With optB86b-vdW, we obtain for BaSrPtBr [P21/m] an average DOS within approximately ±0.2 eV of the Fermi level of 0.389 states/eV per atom. With DFT-r2SCAN, we obtain for Cu₃ZrSc₂ [P4/mmm, No. 123] an average DOS within approximately ±0.2 eV of the Fermi level of 0.883 states/eV per atom, a polarization-averaged intraband plasma energy of 4.491 eV, an in-plane Drude plasma frequency of 4.648 eV, an unscreened plasma frequency along c of 4.159 eV, a ⟨ρλ⟩ (orientational average) of 9.864 10⁻¹⁶ Ω m² and a (ρλ)_ab of 9.390 10⁻¹⁶ Ω m². With DFT-PBEsol, we obtain for Zr₅HfN₆ [P6̄m2, No. 187] a bulk resistivity at room temperature of 15 μΩ·cm. Calculations on AuIn2 [I4/mcm] with DFT-HSE06 (remark: doubtful: differences from other cells or methods may come from unequal k-meshes, smearings or other settings; without LO-TO splitting) yield a highest Γ-point phonon frequency of 145 cm-1. With DFT-PBEsol, we obtain for ordered Ta₀.₅Nb₀.₅W₅ [P1̄, No. 2] an E_f of -0.1 eV per atom. With DFT (LDA), we obtain for InSrF₆ [Fm3̄m, No. 225] (remark: without LO-TO splitting) a highest Γ-point phonon frequency of 538 cm-1. Calculations on Ti4ZrN4 [I4/m] (-4.5% biaxial strain in the (001) plane, other dimensions held) with DFT-r2SCAN (remark: without LO-TO splitting) yield a highest Γ-point phonon frequency of 696 cm-1. Calculations on MgGeN₂ [I4̄2d, No. 122] with WC yield an electron effective mass of 0.22 m_0. Calculations on BeSr₂Sb₂ [Cmc2₁, No. 36] with DFT-r2SCAN yield a crystallographic density Dx of 4.429 g/cm³, an average nearest-neighbour interatomic distance of 2.799 angstrom, an a of 4.408 angstrom, a unit cell dimension b of 18.46 angstrom, a lattice parameter c of 7.884 angstrom and an avg. 1NN shell distance (Sb site) of 2.498 angstrom. With DFT-r2SCAN, we obtain for Mg2LaTaO6 [P21/c] a crystallographic density Dx of 6.241 g/cm³, an average nearest-neighbour interatomic distance of 2.025 angstrom, an a of 5.454 angstrom, a unit cell dimension b of 5.646 angstrom, a lattice parameter c of 9.699 angstrom and a conventional unit-cell parameter β of 124.2 °. Calculations on ordered In₀.₆Al₀.₄P₀.₄Sb₀.₆ [R3m, No. 160] with B3LYP yield a volume per atom of 30 Å3/atom. With DFT (LDA), we obtain for C₃Si₇ [Imm2, No. 44] an average DOS within approximately ±0.2 eV of the Fermi level of 0.165 states/eV per atom. Calculations on GaAuZr [F4̄3m, No. 216] with DFT-PBEsol yield a harmonic mean of the directional hole effective masses of 0.269 m_0, a GH of 52.78 GPa, a VRH Young's modulus of 139.6 GPa, an elastic tensor component C11 of 181.1 GPa and an elastic tensor component C12 of 106.1 GPa. With r²SCAN+rVV10, we obtain for PtZrSe₃Te [P3m1, No. 156] an E_f of -1.0 eV per atom. With DFT-PBEsol, we obtain for ordered Mg₀.₂₅Zn₀.₇₅S₀.₅Se₀.₅ [R3m, No. 160] (uniaxial strain ε = +1% along [0001]) a static dielectric constant of 9. Calculations on NiAs-type MgTe [P6₃/mmc, No. 194] ((112̄0)-plane biaxial strain: -3%) with DFT-PBEsol yield a static dielectric constant of 18. In experiments on unstrained MgTe (β, wurtzite, P63mc), the static permittivity is 6.1. With HSEsol, we obtain for ordered MoSSe₀.₅Te₀.₅ [Cm, No. 8] ((100)-plane biaxial strain: +2%) a calculated bandgap of 0.8 eV. With vdW-DF2, we obtain for BaSbO₃ [R3̄, No. 148] an E_f of -2.3 eV per atom. With WC, we obtain for AuCuPt₂ [I4/mmm, No. 139] an average DOS within approximately ±0.2 eV of the Fermi level of 0.900 states/eV per atom and a mean magnitude of the group velocity on the Fermi surface of 3.737 10⁵ m/s. Calculations on Rh₅Nb [Cmmm, No. 65] ((001)-plane biaxial strain: +2.4%) with HISS yield a volume per atom of 14 Å3/atom. With DFT-PBEsol, we obtain for PtRhMoTa [Pmmm, No. 47] a volume per atom of 15 Å3/atom. Calculations on Zr5Ru3 [P4/mmm] (-2.25% uniaxial strain along [110]) with CHGNet 0.3.0 (machine-learned potential) (remark: without LO-TO splitting) yield a highest Γ-point phonon frequency of 173 cm-1. With MACE-MPA-0 (machine-learned potential), we obtain for VNaK₂O₈ [I4̄2m, No. 121] (remark: doubtful: it relaxed to a cell whose proportions differ from the given one's by over 8%) a GH of 8.85 GPa, a VRH Young's modulus of 24.61 GPa, an elastic tensor component C11 of 82.60 GPa, an elastic tensor component C12 of 25.08 GPa, an elastic tensor component C13 of 30.43 GPa and an elastic tensor component C33 of 34.34 GPa. Calculations on Sn₃HfO₈ [P4̄m2, No. 115] (uniaxially strained by -1.5% along [001], zero transverse strain) with DFT-PBEsol yield a lowest zone-center optical phonon frequency (negative if imaginary) of 40.93 cm-1, a mean clamped-ion dielectric constant of 4.152, a n∞ (orientational average) of 2.038 and a signed birefringence (nε − nω) of 0.018.